Simulation summary

When HoMg(110)/rhombohedral GeTe(11-20), coincidence cell 2 is calculated with r2SCAN+rVV10 with HSE06 band edges (remark: this method failed a lab check: a barrier's change between two metals on one substrate; 4f levels left out), the electron Schottky barrier is 0.408 eV.